First-principles data

DFT (r2SCAN) predicts that MgKHF2 (P4/mmm) has an electronic contribution to the dielectric constant from r2SCAN of 2.31.
r2SCAN, of the electrons alone, at long wavelengths predicts that W4Rb2O13 (P6) has a refractive index of 2.105 and a birefringence Δn of 0.028.